DFT results

wurtzite GaP (P63mc)
functional: DFT (r2SCAN)
magnetic moment: 0.00 μB per atom